Simulation summary

Task: estimate the PBEsol result for Sc6WO12 (R-3, #148) (+2.4% biaxial strain in the (0001) plane).
Answer: average in-plane stress (tensile positive) 6.781 GPa

Q: What does HSE06 give for SrFe2O4 (Imma, #74)?
A: The bulk modulus B is 145 GPa.

Q: What does r²SCAN give for Sr2VGeO6 (Fm-3m, #225) (+1.5% shear strain between [001] and [110]) (remark: doubtful)?
A: The strain-induced change in total energy is 1.139 meV atom⁻¹ and the τ is 2.169 GPa.

Q: What does LDA give for Rb2AuCuSe2 (C2/m, #12)?
A: The computed VBM–CBM gap is 1.4 eV.

Task: estimate the r²SCAN+rVV10 result for InPbSb (P6_3mc, #186) (on the lattice of InSnSb).
Answer: DOS within ~0.2 eV of EF 0.368 states/eV per atom

Task: estimate the PBEsol result for CrZn12 (Im-3, #204) (remark: not the ground state).
Answer: average volume per atom 15 Å³/atom

Task: estimate the N12 result for ZnSc2GeN4 (I-42m, #121).
Answer: CBM effective mass 0.33 m0

Task: estimate the r²SCAN result for In2GaSb3 (C2/m) (remark: doubtful: it relaxed to a cell whose proportions differ from the given one's by over 8%).
Answer: ΔHf 0.0 eV atom⁻¹

Q: What does PET-MAD-S 1.6 (machine-learned potential) give for TlInAl2Po4 (P4/mcc, #124)?
A: The average volume per atom is 35 Å³/atom.

Q: What does r²SCAN give for TaMoCo5Cu (P4/mmm)?
A: The ρ_calc is 11.29 g/cc, the nearest-neighbor distance averaged over all atoms is 2.513 Å, the lattice parameter a is 3.669 Å, the c-axis length is 6.938 Å and the ⟨d⟩ from the Cu site to its 12 NNs is 2.564 Å.

Task: estimate the r²SCAN+rVV10+SOC result for MnS2 (R-3m, #166).
Answer: net magnetic moment μ 1.0 μB/atom

Q: What does PBEsol give for VPdGa (P6_3/mmc, #194) (remark: not the ground state; doubtful)?
A: The ΔHf is -0.4 eV atom⁻¹.

As measured, SiO2 (amorphous) has an electron mass of 0.5 m_e (film, tunnelling effective mass, thermally grown thin oxide, Fowler-Nordheim tunnelling).
Task: estimate the r²SCAN result for SiO2 (P2_1/c, #14).
Answer: CBM effective mass 0.49 m0

Q: What does rev-vdW-DF2 give for InGa7Se5S3 (P3m1) (at 4.5 GPa)?
A: The CBM effective mass is 0.46 m0.

Task: estimate the HSE06 result for ZrIr2Co (P4/mmm, #123) (-2.4% biaxial strain in the (100) plane).
Answer: average volume per atom 14 Å³/atom

Q: What does r²SCAN+rVV10 give for VRuCoSi3 (Pmm2, #25)?
A: The DOS within ~0.2 eV of EF is 0.486 states/eV per atom.

Task: estimate the rev-vdW-DF2 result for PtNb2S6 (C2/m, #12) (+2.4% biaxial strain in the (001) plane, other dimensions held).
Answer: DOS within ~0.2 eV of EF 0.145 states/eV per atom, strain-induced change in total energy 7.439 meV atom⁻¹ and average in-plane stress (tensile positive) 2.679 GPa

Task: estimate the r²SCAN+rVV10 result for Ni5Mn2Sb (I4/mmm, #139).
Answer: DOS within ~0.2 eV of EF 0.528 states/eV per atom and maximum site-projected spin moment 3.693 μ_B

Q: What does HSE06+D3(BJ) give for Hf2SnS5Te (P3m1, #156) (+1.5% biaxial strain in the (0001) plane)?
A: The computed VBM–CBM gap is 0.0 eV.

Task: estimate the r²SCAN result for Ti2VSi3 (Amm2, #38) (+0.5% biaxial strain in the (010) plane).
Answer: average volume per atom 14 Å³/atom

Task: estimate the MACE-MPA-0 (machine-learned potential) result for TaMoIr6 (P-6m2) (remark: without LO-TO splitting).
Answer: highest phonon wavenumber at q = 0 (without LO–TO splitting) 186 cm-1

Q: What does r²SCAN+D3(BJ) give for MgSn5O6 (P4mm) (+2% biaxial strain in the (001) plane, other dimensions held)?
A: The CBM effective mass is 0.39 m0.

Q: What does PBEsol give for Na2FeH4 (I4/mmm)?
A: The average volume per atom is 9 Å³/atom.

Q: What does LAK give for Ru2GeSi (P2_1, #4) (remark: doubtful: the gap is so narrow that the bands may be inverted)?
A: The CBM effective mass is 1.32 m0.